First-principles data

- R-phase BiFeO$_{3}$, Co on the Fe site, 1 of 6 replaced: DFT-PBEsol net spin magnetisation per cell 1 μB, maximum local spin moment 3.380 μB
- dreyerite (BiVO$_{4}$), neutral vacancy on the vanadium sublattice, 36 atoms/cell: DFT-PBE net spin magnetisation per cell 1 μB, maximum local spin moment 0.247 μB
- Hf3Si3N8 (R3), neutral N vacancy (next to 3 Si), 28-atom cell: WC net spin magnetisation per cell 0.961 μB, maximum local spin moment 0.073 μB
- bixbyite Y$_{2}$O$_{3}$, neutral vacancy on the Y sublattice (site 2 of 2), 40 atoms/cell: DFT (LDA) net spin magnetisation per cell 3 μB, maximum local spin moment 0.248 μB
- HfOS (P213), neutral Hf vacancy, 24-atom cell: DFT-PBEsol net spin magnetisation per cell 0.087 μB, maximum local spin moment 0.016 μB
- wurtzite AlN, neutral interstitial N, 48 atoms/cell: DFT-r2SCAN net spin magnetisation per cell 1 μB, maximum local spin moment 0.299 μB
- La2O2Se (P-3m1), neutral La vacancy, 30-atom cell: DFT-r2SCAN (remark: doubtful: the moment doesn't fit the electron count, so bands are partly filled on this k-mesh) net spin magnetisation per cell 2.086 μB, maximum local spin moment 0.340 μB
- beryllium aluminum gallium oxide Be$_{2}$Al$_{3}$GaO$_{8}$ (Pm), Cd on the Al site (site 2 of 3), 1 of 9 replaced: RPBE net spin magnetisation per cell 0.996 μB, maximum local spin moment 0.463 μB
- Mg$_{2}$ZnSSe$_{2}$ (I$\bar{4}$m2), As on the Zn site, with 11.1% arsenic: WC net spin magnetisation per cell 0.923 μB, maximum local spin moment 0.505 μB
- sodium lithium niobium oxide NaLiNb$_{2}$O$_{6}$ (R3), neutral Nb on the Li site, 40 atoms/cell: DFT-PBE net spin magnetisation per cell 2.001 μB
- Y2Mn2O7 (Fd-3m), neutral Y vacancy, 44-atom cell: r²SCAN+rVV10 net spin magnetisation per cell 21 μB, maximum local spin moment 2.569 μB
- TiSiC$_{2}$ (R3m), neutral vacancy on the Ti sublattice, 28 atoms/cell: PBEsol+U net spin magnetisation per cell 2 μB, maximum local spin moment 0.348 μB
- Ge$_{3}$Si$_{3}$N$_{8}$ (Pm), neutral vacancy on the Ge sublattice (site 2 of 3), 42 atoms/cell: DFT-PBE net spin magnetisation per cell 4 μB, maximum local spin moment 0.693 μB
- Sn3GeSi2N8 (C2), In substituting for Si, 1 in 4: DFT-PBEsol (remark: doubtful) net spin magnetisation per cell 1 μB, maximum local spin moment 0.094 μB
- Mg$_{2}$AsI (R3m), neutral vacancy on the Mg sublattice (4-fold site), 28 atoms/cell: HSEsol (remark: doubtful) net spin magnetisation per cell 2 μB
- magnesium zinc oxide MgZn$_{5}$O$_{6}$ (P3m1), neutral vacancy on the Zn sublattice (site 3 of 5), 36 atoms/cell: RPBE (remark: doubtful: the moment doesn't fit the electron count, so bands are partly filled on this k-mesh) net spin magnetisation per cell 1.813 μB, maximum local spin moment 0.385 μB
- Li4Cl3Br (Cmmm), Se substituting for Br, 1 in 4: DFT-PBE (remark: doubtful) net spin magnetisation per cell 0.333 μB, maximum local spin moment 0.105 μB
- SiGe7 (P3m1), neutral Ge vacancy (site 3 of 7), 72-atom cell: B3LYP net spin magnetisation per cell 1.99 μB, maximum local spin moment 0.103 μB
- Li$_{2}$Cr$_{3}$TeO$_{8}$ (R$\bar{3}$m), In on the Cr site, 1 of 6 replaced: mBJ net spin magnetisation per cell 13 μB, maximum local spin moment 2.702 μB
- BN (P$\bar{6}$m2), C on the N site (site 1 of 2), with 5.56% carbon: rVV10 net spin magnetisation per cell 1 μB, maximum local spin moment 0.209 μB
- GeSi$_{3}$O$_{8}$ (Cmmm), neutral vacancy on the Si sublattice (site 2 of 2), 24 atoms/cell: DFT-PBEsol (remark: doubtful: the moment doesn't fit the electron count, so bands are partly filled on this k-mesh) net spin magnetisation per cell 3.063 μB, maximum local spin moment 0.476 μB
- Ge$_{2}$Si$_{3}$ (Cm), neutral vacancy on the Ge sublattice (next to 4 Si), 30 atoms/cell: DFT-PBEsol (remark: doubtful) net spin magnetisation per cell 0.360 μB, maximum local spin moment 0.042 μB
- YBiO4 (I41/amd), Ba substituting for Y, 1 in 4: DFT-PBE (remark: doubtful) net spin magnetisation per cell 0.332 μB, maximum local spin moment 0.071 μB
- Cd$_{3}$Zn$_{3}$S$_{5}$Se (P3m1), neutral vacancy on the Zn sublattice (site 1 of 3), 36 atoms/cell: DFT (LDA) (remark: doubtful) net spin magnetisation per cell 0.184 μB, maximum local spin moment 0.051 μB
- Sr$_{2}$MgB$_{2}$O$_{6}$ (C2/m), Ge on the B site, with 25% germanium: PBE+D3 net spin magnetisation per cell 1 μB, maximum local spin moment 0.362 μB
- K2TiF6 (P-3), neutral Ti interstitial, 27-atom cell: DFT-PBEsol (remark: doubtful: the moment doesn't fit the electron count, so bands are partly filled on this k-mesh) net spin magnetisation per cell 1.726 μB, maximum local spin moment 0.574 μB
- Ce$_{2}$S$_{2}$Te (P$\bar{3}$m1), neutral S on the Te site, 30 atoms/cell: DFT-PBE net spin magnetisation per cell 12 μB, maximum local spin moment 0.957 μB
- scandium chloride ScCl$_{3}$ (R$\bar{3}$), S on the Cl site, +1.5% (0001) epitaxial strain, dopant fraction 1/24: PBE+D3(BJ) net spin magnetisation per cell 1 μB, maximum local spin moment 0.590 μB
- hafnium zirconium titanium oxide HfZrTi$_{2}$O$_{8}$ (Cmm2), Cl on the O site (site 2 of 4), 1 of 16 replaced: DFT (LDA) net spin magnetisation per cell 0.930 μB, maximum local spin moment 0.256 μB
- scandium ruthenium iron oxide ScRuFe$_{2}$O$_{6}$ (R3), neutral Fe on the Sc site, 40 atoms/cell: DFT-PBE (remark: doubtful) net spin magnetisation per cell 0.927 μB, maximum local spin moment 3.466 μB
- rutile NiF$_{2}$, Se on the F site, -0.8% (001) epitaxial strain, dopant fraction 1/16: DFT-PBE net spin magnetisation per cell 1 μB, maximum local spin moment 1.650 μB
- hafnium zirconium oxide HfZrO$_{4}$ (P2$_{1}$/m), neutral vacancy on the Hf sublattice, 24 atoms/cell: DFT-PBEsol (remark: doubtful) net spin magnetisation per cell 0.000 μB, maximum local spin moment 0.000 μB